DFT results

With r2SCAN meta-GGA, we obtain for an O atom (bonded to 2 In and 1 Ga; 1.97 Å from the defect) at interstitial H (charge -1; as a hydroxyl; nearest metals In at 2.7 Å, In at 2.7 Å, Ga at 2.9 Å, In at 3.0 Å and In at 3.0 Å) in amorphous In-Ga oxide (In:Ga = 1:1) (remark: not checked against measurements; a learned potential made the glass; metals trap two of the electrons, and in HSE06 such forms are almost never as stable as charge +1; without the cell's charged background, about 0.2 eV higher per unit of positive charge; with the core hole its sign may differ) an initial-state O 1s core-level shift (CLS) from the mean O binding energy in the defect-free film of -0.20 eV and a change in the atom's initial-state O 1s binding energy on introducing the defect of 0.24 eV.
With r2SCAN+rVV10//rev-vdW-DF2, we obtain for HCOOH* → HCOO* + H* on Mo(110) precovered with 10.7 O/nm² (slab area 1.12 × 10⁻¹⁴ cm² per cell) (remark: the same calculation in rev-vdW-DF2 missed its lab check on clean surfaces' barriers; the layer rearranges into a lower form than its reference; the layer has a lower arrangement that the search missed; counts from the reactant's rearranged layer; the top may be too high, as its layer is in a higher form than the reactant's) an activation energy from the adsorbed reactant of 1.08 eV and a reverse Ea relative to isolated adsorbed products of 2.25 eV.
With r2SCAN meta-GGA, we obtain for an O atom (bonded to 4 Ga; 3.12 Å from the defect) at an O vacancy (charge 0; the missing O was bonded to 2 Ga and 1 Zn; nearest metals Ga at 1.6 Å, Ga at 1.8 Å, Zn at 2.5 Å, Ga at 3.0 Å and Ga at 3.3 Å) in amorphous Ga-Zn oxide (Ga:Zn = 5:1) (remark: not checked against measurements; a learned potential made the glass; with the core hole its sign may differ) an initial-state O 1s core-level shift (CLS) from the mean O binding energy in the defect-free film of -0.24 eV and a change in the atom's initial-state O 1s binding energy on introducing the defect of -0.11 eV.
With a collision-limit estimate on r2SCAN-D4//PBE0-D3(BJ), we obtain for the gas-phase reaction Hf(NMe2)3(OSiH3) → Hf(NMe2)3 + OSiH3 (remark: not checked against measurements) a log10(k∞,max/s⁻¹) at 200 °C of -43.6, a log10(k∞,max/s⁻¹) at 300 °C of -32.7 and a log10(k∞,max/s⁻¹) at 400 °C of -25.0.
With ωB97X-D3(BJ), we obtain for an intermediate of the gas-phase ligand exchange Ni(CH2CHCH2)Cp + Al(CH3)3 → Ni(CH3)Cp + Al(CH2CHCH2)(CH3)2 (total spin 0, having both the existing and the new bonds) an Al-C bond distance (bond that forms during the reaction) of 2.01 angstrom and a Mayer bond order of the Al–C bond formed in the reaction of 0.88.
With r2SCAN meta-GGA, we obtain for Ta at the (21-31) twin boundary in hcp Ru (one solute atom per 0.93 nm²) (remark: only its sign was checked against measurements; the host has moments that may be an artifact) a Rice-Wang ΔW_sep per solute, most favorable free-surface site on either side of the fracture (< 0 embrittling) of 0.04 eV and a solute-induced change in work of separation, with the solute at its most stable site on either fracture surface of 0.01 J/m^2.
With r2SCAN + Boltzmann transport with a constant mean free path, we obtain for MgZn2-type BaMg2 (geometry optimized at the r²SCAN level) (remark: this method missed its lab check; so anisotropic that a polycrystal's value can lie far from the mean) an initial slope dρ_H/dB of the ordinary Hall resistivity for B ∥ a at 295 K (negative if electron-like) of 6.14 ×10⁻¹⁰ m³/C, a normal Hall coefficient at 295 K in a weak magnetic field parallel to c (negative for n-type conduction) of 7.53 ×10⁻¹⁰ m³/C and an ordinary Hall coefficient R0 in the weak-field limit at 295 K, averaged over directions (negative for electron-like carriers) of 6.60 ×10⁻¹⁰ m³/C.
Calculations on the reaction C11H19O2* + H* → Hthd at a full inhibitor layer of 2,2,6,6-tetramethyl-3,5-heptanedione (enol) (bound by Hthd + OH* → C11H19O2* + H2O; 1.8 per nm²) on amorphous Al2O3 with 7.2 OH per nm² (1.11 nm² cell) with transition-state theory on rev-vdW-DF2//r2SCAN+rVV10 (remark: r2SCAN+rVV10 missed its lab check on layers' densities and losses; crowded by its periodic images; one patch of a glass that a learned potential made; the slab has a lower form) yield an Arrhenius activation energy Ea,f of the forward step, T = 250 °C of 1.34 eV, a decadic logarithm of the rate constant for the forward step in s⁻¹ at 250 °C of 0.2 and a lg(k_rev/s⁻¹), T = 250 °C of 12.5.